First-principles data

| Formula | Symmetry | Case | Functional | Remark | Result |
|---|---|---|---|---|---|
| AuSb (gold antimonide) | R-3m | (11-20) facet, 8.2 Å thin film | HSE06 | - | calculated band gap E$_{g}$ 0.00 eV |
| TlAsS2 | P-1 | sheet, 2 layers | LDA | - | harmonic mean of the directional hole effective masses 0.816 m_e |
| Cu2ZnSiSe4 | Pmn21 | B substituting for Zn, 1 in 4 | HSE06 | doubtful: it includes the strain energy of another functional's geometry | energy of substitution 3.76 eV |
| Ca-Pd-Au compound Ca$_{2}$PdAu | P4/mmm | neutral gold vacancy defect, 32-atom supercell | HSE06 | - | near-Fermi-level density of states (DOS, window half-width ≈ 0.4 eV) 0.377 states/eV per atom |
| CsNaPtAs$_{2}$ (cesium sodium platinum arsenide) | Cmcm | - | AM05 | doubtful: it includes the strain energy of another functional's geometry | E$_{f}$ -0.48 eV atom⁻¹ |
| Ag2GeS2Se | Cmc21 | (110) surface, 12.0 Å film | HSE06 | - | valence band maximum below the vacuum level 6.35 eV |
| CaCsCO$_{3}$F | P-62m | - | r2SCANh | - | calculated width of the largest electronic gap close to E$_{F}$ 6.070 eV; calculated HOMO-LUMO gap 6.070 eV |
| ordered Ba$_{0.5}$Sr$_{1.5}$Zn(110) | C2/m | 12.8 Å thin film | HSEsol | - | near-Fermi-level density of states (DOS, window half-width ≈ 0.2 eV) 0.968 states/eV per atom |
| imiterite HgAg$_{2}$S$_{2}$(010) | - | 11.8 Å thin film | HSE12s | - | calculated direct band gap 1.744 eV |
| V$_{2}$CGe | R3m | neutral carbon vacancy defect, 28-site supercell, all Δμ = 0 relative to the elemental phases | TM | doubtful: it includes the strain energy of another functional's geometry | formation enthalpy 1.87 eV |
| Cd5Hg3Te8 | P-4 | - | Stillinger-Weber (force field) | - | second-order elastic constant C$_{44}$ 21.16 GPa; Poisson's ratio ν$_{H}$ in the Hill approximation 0.317 |
| HfNH(110) | F-43m | 10.4 Å thin film | LDA | - | valence band maximum below the vacuum level 4.76 eV |
| RhAl4Ge | I41/amd | - | r2SCAN | - | a-axis length 5.967 Å; c-axis length 11.76 Å; D$_{calc}$ 4.495 g cm⁻³; mean nearest-neighbour (NN) spacing 2.522 Å; min. internuclear distance 2.496 Å |
| Sn$_{2}$Zn$_{2}$P$_{3}$Sb | C2 | - | PBEsol | - | isotropic shear modulus μ (Hill approximation) 35.39 GPa; Young's modulus E in the Hill approximation 89.82 GPa; Poisson's ratio ν$_{H}$ in the Hill approximation 0.269 |
| Ta4V3Rh | P4/mmm | Mo substituting for Ta, 1 in 16 | PBEsol | - | energy of substitution 0.04 eV |
| Sr-Ag-Ga compound Sr$_{2}$AgGa | P2$_{1}$/m | barium substituting for strontium (next to 4 Ag and 3 Ga), 1 out of 16 | HSE06 | - | near-Fermi-level density of states (DOS, window half-width ≈ 0.4 eV) 0.564 states/eV per atom |
| ordered SnSe$_{0.25}$Te$_{0.75}$ | P2/c | antimony substituting for selenium, 1 out of 4 | r2SCAN | doubtful: the cells may differ in a second way, such as a distortion that only some of them made, so their differences needn't come from the stated change | a-axis length 7.695 Å; b lattice parameter 9.061 Å; c-axis length 7.692 Å; doped-site bond distance d$_{avg}$, averaged over the 6 nearest neighbours 3.079 Å; volume change per atom 1.737 % |
| tetragonal IrV | - | palladium substituting for vanadium, 1 out of 16 | PBEsol | - | a-axis length 2.718 Å; c-axis length 3.653 Å; doped-site bond distance d$_{avg}$, averaged over the 12 nearest neighbours 2.683 Å; volume change per atom 0.358 % |
| Ge$_{5}$Si | P-62m | - | r2SCAN | - | cell volume per atom 22.3 Å^3/atom |
| RbLiZnO$_{2}$ (rubidium lithium zinc oxide) | C2/m | (100) facet, 14.3 Å thin film | r2SCAN | - | conduction band minimum below the vacuum level 0.80 eV |
| SrPtPoO6 | P312 | (11-20) surface, 8.1 Å film | rMS-RPBEl | doubtful: it includes the strain energy of another functional's geometry | surface energy γ 1.11 J m-2 |
| VOF$_{3}$ | - | neutral oxygen vacancy defect in a sheet, 40-atom supercell | BEEF-vdW | - | total magnetic moment per cell 2 Bohr magnetons |
| Ti$_{6}$C$_{3}$O$_{2}$ | C2/m | - | MACE-MPA-0 (machine-learned potential) | - | compression modulus 209 GPa |
| Sc4Ni2ZnGa | R-3m | Pt substituting for Ni, 1 in 8 | optPBE-vdW | doubtful: it includes the strain energy of another functional's geometry | energy of substitution -1.57 eV |